WCoPt6 (C2/m) was studied in DFT (r2SCAN), where its magnetization M equals 0.30 μB per atom. triclinic MgCoCl₄·8H₂O (P1̄) was studied in r2SCAN+U+rVV10, where its distance between the nearest oxygen and hydrogen atoms equals 0.97 Å, its distance between the nearest cobalt and oxygen atoms equals 2.04 Å, its distance between the nearest magnesium and oxygen atoms equals 2.05 Å and its distance between the nearest hydrogen and chlorine atoms equals 2.14 Å. Within r2SCAN+U, tetragonal F6 K2 Mn1 Na1 (I4/mmm) is found to have a K 3p orbital occupancy per atom of 6.0, an occupied K 3p band center relative to the valence band maximum of -12.02 eV, a Mn 3d orbital occupancy per atom of 4.8, an occupied Mn 3d band center relative to the valence band maximum of -3.92 eV, a F 2p orbital occupancy per atom of 5.7 and an occupied F 2p band center relative to the valence band maximum of -3.72 eV. trigonal Ba6 Br2 H1 N3 (P3̄m1) was studied in r2SCAN+rVV10, where its distance to the convex hull equals 9 meV/atom, its cohesive energy equals 3.99 eV/atom and its mass density equals 5.26 g/cm^3. cubic In1 Se8 W4 (F4̄3m) was studied in DFT (r2SCAN), where its elastic modulus c11 equals 134 GPa, its elastic modulus c12 equals 61.9 GPa and its elastic modulus c44 equals 53.5 GPa. tetragonal Ag3 Al1 La1 (I4mm) was studied in DFT (r2SCAN), where its interband contribution to ε2 at 0.5 eV equals 90, its interband contribution to ε2 at 0.75 eV equals 59, its interband contribution to ε2 at 1 eV equals 33, its interband contribution to ε2 at 1.25 eV equals 30, its interband contribution to ε2 at 1.5 eV equals 12 and its interband contribution to ε2 at 2 eV equals 12. Within DFT (r2SCAN), monoclinic Hf1 Mg1 N4 Zr2 (P2/m) is found to have a reflectance (λ = 450 nm) of 7 %, a reflectance (λ = 550 nm) of 48 %, a reflectance (λ = 633 nm) of 63 % and a reflectance (λ = 650 nm) of 64 %. Within r2SCAN+U, triclinic Cu3 O14 V4 Zn1 (P1) is found to have a Curie point of 5.2 K, a molecular-field ordering temperature of 18 K, a ΘCW of -17 K and a magnon bandwidth W of 13 meV. Within DFT (r2SCAN), monoclinic Al11 Pt1 Y1 (C2/m) is found to have an avg. Bader charge (Y) of 1.57 e, an avg. Bader charge (Pt) of -4.21 e and an avg. Bader charge (Al) of 0.24 e. Within DFT (r2SCAN), tetragonal F4 La1 Li1 (I4₁/a) is found to have a mh* (ab plane) of 7.5 m₀ and a hole effective mass along [001] of 21 m₀. Within DFT (r2SCAN), tetragonal Ag1 C1 Co1 Sc2 (P4/mmm) is found to have a N(EF) of 0.35 per eV per atom. tetragonal Ga6 Pt1 Sr1 (P4/mmm) was studied in DFT (r2SCAN), where its volume-specific absorption cross-section σ_abs/V of a small sphere in H₂O (400–700 nm) equals 15 μm²/μm³ and its volume-specific absorption cross-section σ_abs/V of a small sphere in H₂O (700–1350 nm) equals 5.2 μm²/μm³.